[DFT (LDA)] ZnSiPSb [Cc] (remark: doubtful: it includes the strain energy of another functional's geometry): heat of formation = -0.09 eV/atom
[DD-r²SCANH] ordered BaMo0.5W0.5O4 [No. 13], (2+2) SL: calculated band-gap energy = 7.14 eV
[hybrid DFT (HSE06)] perovskite strontium germanate: heat of formation = -2.26 eV/atom
[DFT-PBEsol] LaYTa2O8 [No. 8], (1+1) SL: heat of formation = -3.29 eV/atom